First-principles data

r2SCAN meta-GGA gives the (11-20) In5NAs4 surface (R3m) (t_film = 4.2 Å) (remark: doubtful: it includes the strain energy of another functional's geometry) a surface energy of 0.4 J/m².
Experiment gives Ti (P63/mmc) a mean surface energy of 1.7 J/m². DFT (PBE) predicts that the (0001) surface of alpha-Ti (P63/mmc) (6.9 Å film) (remark: doubtful: it includes the strain energy of another functional's geometry) has a surface energy of 2.0 J/m².